Task: estimate the RPBE + a Boltzmann size-effect model result for γ-TiCu in P4/nmm (averaged over orientations, single crystal with fully diffuse surfaces) (remark: not checked against measurements; its bulk resistivity comes from a calculation that missed its lab check).
Answer: 295 K resistivity of a square nanowire, 5 nm × 5 nm cross-section 42.4 μΩ cm, 295 K resistivity of a square nanowire, 10 nm × 10 nm cross-section 30.5 μΩ cm, 295 K resistivity of a square nanowire, 20 nm × 20 nm cross-section 24.6 μΩ cm and 295 K resistivity of a square nanowire, 50 nm × 50 nm cross-section 21.4 μΩ cm

Q: What does r2SCAN on r2SCAN+rVV10 geometries give for an Al atom (in CH3Al; bonded to C, and to 2 O of the surface) of the adsorbed product of the step AlMe2* → AlMe* + Me* (earlier: AlMe3 monomer dissociates at its bond to Me) on clean amorphous InGaZnO4 surface (θ = 0.86 nm⁻²) (remark: one small patch, and a learned potential made the glass; the product may have lower forms)?
A: The Bader atomic charge q(Al) in the electronic ground state is 2.35 e, the Bader charge of Al with the core hole (hole charge included) is 2.59 e and the gain in QTAIM electron population of the adsorbate due to the core hole (exaggerates the charge transfer) is 0.39.

Task: estimate the harmonic transition-state theory on optB88-vdW//rev-vdW-DF2 result for decomposition of adsorbed RuH(PF2)2(PF3)2 to adsorbed RuH(PF2)(PF3)2 and adsorbed PF2 on the Ru(0001) surface (remark: the same calculation in rev-vdW-DF2 missed its lab check on barriers; a bond is so stretched that an adsorbate may be little more than its pieces; the saddle has no imaginary mode on a rigid slab; the path may not begin at the reactant's pose).
Answer: log10(k1/s⁻¹), forward step, T = 200 °C 10.8, log10(k1/s⁻¹), forward step, T = 300 °C 11.1 and log10(k1/s⁻¹), forward step, T = 400 °C 11.3

Task: estimate the transition-state theory on rev-vdW-DF2//r2SCAN+rVV10 result for butyl(dimethylamino)dimethylsilane adsorbed on amorphous Si3N4 with surface densities of 4.3 NH2 and 4.3 NH per nm² (A = 2.33 nm² per cell) (remark: not checked against measurements; one patch of a glass that a learned potential made; the slab has a lower form).
Answer: log10 k_des (k_des in s⁻¹) for desorption of the intact molecule at 150 °C 11.6

Task: estimate the RPBE result for substitutional Zr on the Al sublattice paired with a single Al vacancy in hexagonal Al3 Zr4 in P6/mmm, #191 (remark: the same calculation in r2SCAN missed its lab check on diffusion in compounds; a lower path may exist).
Answer: migration barrier along c 5.45 eV and c-axis diffusion activation energy Q, E_f + Em, stoichiometric composition at 300 °C 8.00 eV

Q: What does transition-state theory on r2SCAN+rVV10 give for the reaction aniline → C6H6N* + H* (by C-H scission) on bare NiSi(010), in the setting Pnma, whose b is the shortest axis (1.13 nm² cell, gas at 10 Pa) (remark: this method missed its lab check on sticking probabilities; assumes that the H is carried off; the slab has a lower form; with estimated vibrations)?
A: The log10 of the net rate per site in s⁻¹ at 150 °C, for this reaction in the absence of competing ones is -1.8, the log10 of the net rate per site in s⁻¹ at 250 °C, for this reaction in the absence of competing ones is 1.0, the log10 of the net rate per site in s⁻¹ at 350 °C, for this reaction in the absence of competing ones is 2.9 and the log10 of the net rate per site in s⁻¹ at 450 °C, for this reaction in the absence of competing ones is 3.8.

Q: What does PBEsol ΔSCF on r2SCAN+rVV10 geometries give for an N atom (in C2H6N; bonded to 2 C, and to Zn of the surface) of the adsorbed product of the step Hf(NMe2)4 → Hf(NMe2)3* + NMe2* on bare wurtzite ZnO(10-10) (coverage 0.75 per nm²) (remark: its lab check passed, but had no case like this; the product may have lower forms)?
A: The N 1s XPS binding energy referred to the vacuum level of the surface before adsorption and calibrated to a single measured peak is 402.52 eV.

Task: estimate the LAK ΔSCF on r2SCAN geometries result for the O atom (of those within 4 Å) whose 1s level changes most at an O vacancy (charge +2) in amorphous In-Ga-Zn-O (In:Ga:Zn = 3:1:2) (remark: not checked against measurements; a learned potential made the glass; without the cell's charged background, about 0.2 eV higher per unit of positive charge; some sites include a lasting rearrangement of the glass).
Answer: mean O 1s binding energy of 21 sites minus that of all O atoms in the defect-free film 0.40 eV, minimum ΔEB(O 1s) over 21 sites, referenced to the mean for O in the defect-free film -0.46 eV, O 1s core-level binding energy shift relative to the O average in the defect-free film (maximum over 21 sites) 1.23 eV, mean O 1s core-level binding-energy shift over the 3 sites bonded to 2 In, 1 Ga and 1 Zn (relative to the O mean in the defect-free film) 0.48 eV, chemical shift of the O 1s binding energy with respect to its average in the defect-free film, averaged over the 3 O atoms bound to 2 In and 2 Zn 0.53 eV and ΔEB(O 1s) relative to the O average in the defect-free film (mean of the 3 sites coordinated to 3 In) -0.14 eV

Q: What does r2SCAN+rVV10 give for an N DB with two Ga back bonds and one Al back bond near the Si3N4/Al0.25Ga0.75N interfaces on the polar faces (0.8 Å into the Al0.25Ga0.75N from interface 2, the N face, (000-1), of Al0.25Ga0.75N against Si3N4, total charge 0, reaction: N• + H2 → N-H + H) (remark: one path at one site in one model; the released atom ends up bonded, not free; not checked against measurements)?
A: The ΔE = E_final − E_initial is -0.54 eV.

Task: estimate the r2SCAN on HSE06 geometries result for a pair made of an Al vacancy defect and the H interstitial in alpha-Al2O3 in R-3c, #167 (charge 0, spin 1, about C1 symmetry, nucleus: O with 3 Al at 1.80 to 1.88 Å, 2.8 Å from the atom with the most spin) (remark: the ground state is unsure; in a test radical the isotropic part was over 25% off the all-electron value).
Answer: isotropic ¹⁷O HFCC -9.96 MHz and axial component of the ¹⁷O hyperfine tensor, (A∥ − A_iso)/2 -6.74 MHz

Q: What does CCSD(T)//ωB97X-D3(BJ) give for the gas-phase dissociative electron attachment e⁻ + ZrH2Cl → ZrHCl⁻ + H (remark: not checked against measurements; a structure keeps a stray imaginary mode)?
A: The thermodynamic threshold energy at 0 K is 1.95 eV.

Q: What does r2SCAN ΔSCF give for a Zn atom (neighbours O at 1.88, 1.93, 2.01 and 2.03 Å; nearest metal Zn at 3.03 Å; 2.42 Å from the defect) at interstitial H (charge +1; as a hydroxyl; nearest metals Ga at 2.4 Å, Zn at 2.4 Å, Zn at 2.6 Å, Ga at 3.2 Å and Zn at 3.4 Å) in amorphous In-Ga-Zn-O (In:Ga:Zn = 1:3:6) (remark: not checked against measurements; a learned potential made the glass; without the cell's charged background, about 0.2 eV higher per unit of positive charge)?
A: The ΔEB(Zn 2p) with respect to the pristine-film Zn average is 0.17 eV.

Task: estimate the PBEsol result for La-doped polar orthorhombic Hf0.5Zr0.5O2 (Pca2₁) with La on 6.25% of cation sites and charge-compensating vacancies on 1.56% of O sites ((001) epitaxial film, 0% biaxial strain, alloy modeled by one Hf15Zr15La2O63 SQS) (remark: not checked against measurements).
Answer: mean static k value at fixed strain 25.2, clamped out-of-plane dielectric constant of the film (static) 26.5, tr(ε∞)/3 5.29, static relative permittivity εr along the long axis a at constant strain 22.2, b-axis static k value at fixed strain 26.8 and clamped static relative permittivity along the polar axis c 26.5

Task: estimate the ωB97M-V/SMD//B3LYP-D4 with no outer waters result for the aqueous [Ru(C3H3O4)(H2O)4]²⁺ ion (octahedral, doublet, ligand bound by 2 carboxyl O, protonated at carboxyl O; ligand, in any protonation state: malonate).
Answer: IAO-derived charge on the ruthenium atom 1.41 e, intrinsic atomic orbital charge on the malonate ligand -0.36 e, average intrinsic atomic orbital (IAO) charge per coordinated water molecule 0.24 e, IAO charge on the most positive H 0.456 e and atomic spin population of ruthenium 0.90

Q: What does r2SCAN+rVV10 give for a wurtzite-phase AlN(0001) layer between two aluminum (111) contacts held at the same potential (10 cation planes thick, fcc Al strained to fit the film, abrupt single-domain model, at the interface that the polarization points toward) (remark: not checked against measurements; an electrode reconstructed)?
A: The 2D density of Al_film–Al_electrode contact pairs is 12.0 per nm², the shortest interatomic distance between aluminum in the film and aluminum in the electrode is 2.68 Å and the avg. film-to-electrode Al–Al contact length is 2.78 Å.

Task: estimate the rev-vdW-DF2//r2SCAN+rVV10 result for an inhibitor layer of ethanol (bound by EtOH + OH* → C2H5O* + H2O) on a-HfO2 with a surface OH coverage of 6.7 per nm² (A = 1.19 nm² per cell) (remark: r2SCAN+rVV10 missed its lab check on layers' densities and losses; one patch of a glass that a learned potential made).
Answer: reaction energy per additional molecule on increasing the coverage from 5 to 5.9 nm⁻² 0.09 eV and reaction energy per additional molecule on increasing the coverage from 5.9 to 6.7 nm⁻² 1.02 eV

Q: What does scalar-relativistic ωB97M-V give for the arsenic–palladium neutral-atom pair in isolation (lowest electronic state found, relative to the separated-atom limit) (remark: not checked against measurements)?
A: The interaction energy at a separation of 0.3 Å is 9388.5 eV, the interaction energy at a separation of 0.35 Å is 6270.6 eV, the interaction energy at a separation of 0.4 Å is 4395.8 eV, the interaction energy at a separation of 0.45 Å is 3164.4 eV, the interaction energy at a separation of 0.5 Å is 2250.4 eV and the interaction energy at a separation of 0.6 Å is 1207.0 eV.

Task: estimate the LAK with a full core hole on r2SCAN geometries result for an O atom (of a hydroxyl; neighbours In at 2.19 Å (which has 6 O), In at 2.21 Å (6 O), In at 2.44 Å (6 O); H at 0.966 Å; 0.97 Å from the defect) at interstitial H (charge +1; as a hydroxyl; nearest metals Zn at 2.3 Å, In at 2.6 Å, In at 2.7 Å, In at 2.7 Å and Zn at 3.0 Å) in amorphous In-Ga-Zn-O (In:Ga:Zn = 5:1:3) (remark: such values missed their lab check; a learned potential made the glass).
Answer: oxygen K-edge absorption threshold shift ΔE relative to the same atom in the absence of the defect 1.86 eV and shift in the center of gravity of the O K-edge absorption relative to the same atom without the defect 0.96 eV

Task: estimate the r2SCAN+rVV10 result for Pca2₁ ZrO2 with 6.25% Ga on cation sites and 3.12% F on anion sites (no applied stress, Zr30Ga2O62F2 quasirandom supercell (one configuration), homogeneous reversal via polar-spacer layer interchange) (remark: not checked against measurements).
Answer: ΔEsw (switching barrier) 45.2 meV per formula unit, energy offset of the reversed-polarization state from the starting state, without dopant migration 35.3 meV per formula unit and switched charge density along c divided by two (Ps) 45.6 μC cm⁻²

Task: estimate the PBE0-D3(BJ) result for gaseous MoCl3(NMe2)2.
Answer: shortest centre–ligand Mo–Cl bond length 2.322 Å, largest Mo-Cl separation between central Mo and a ligand Cl 2.357 Å, d_Mo-N (central atom-ligand bond) 1.887 Å, IAO net atomic charge on the central molybdenum atom 1.29 e and QTAIM charge on the central Mo 2.12 e

Task: estimate the r2SCAN+rVV10 on rescaled rev-vdW-DF2 geometries result for one molybdenum atom replacing titanium at a lattice site 1.3 Å below the terminating aluminum layer of the gamma-phase TiAl (110) surface (indices given with respect to the four-atom unit cell) (remark: the same calculation in rev-vdW-DF2 missed its lab check on pure metals; the slab may have a lower magnetic state).
Answer: ΔE_sub (Mo from Mo(s), Ti to Ti(s)) 0.36 eV and energy change on moving the impurity to this site from an equivalent site 4.2 Å below the surface 0.06 eV

Q: What does a collision-limit estimate on PBE0-D3(BJ) give for the gas-phase reaction TaCl4(acac) → TaCl4 + acac (acac: acetylacetonato) (remark: not checked against measurements)?
A: The common logarithm of an upper bound on the high-pressure-limit rate constant in s⁻¹ at 200 °C is -23.1, the common logarithm of an upper bound on the high-pressure-limit rate constant in s⁻¹ at 300 °C is -15.4 and the common logarithm of an upper bound on the high-pressure-limit rate constant in s⁻¹ at 400 °C is -10.0.

Task: estimate the PBEsol on r2SCAN+rVV10 geometries result for a shorted capacitor of wurtzite Al0.75Sc0.25N (0001) between N-ended TaN(111) electrodes (8 cation planes thick, ordered alloy with zigzag chains of the rarer cation, rock-salt TaN strained to fit the film, abrupt single-domain model) (remark: the same calculation in r2SCAN+rVV10 missed its lab check; an electrode reconstructed; includes any change in the interface's bonding).
Answer: electron barrier change ΔΦn upon polarization switching (away from the electrode minus toward it) -0.38 eV

Q: What does r2SCAN+rVV10 give for a perovskite CaTiO3 supercell of 8 formula units with 2 Ti replaced by Nb and 1 Ca removed (lowest-energy config. found, stress = 0, SG P1, pseudocubic a ≤ b ≤ c) (remark: not checked against measurements; includes local shifts around the defects)?
A: The mean Ti polar displacement along the a axis is 0.014 Å, the mean Ti polar displacement along the b axis is 0.053 Å and the average Ti polar off-centering along c is 0.091 Å.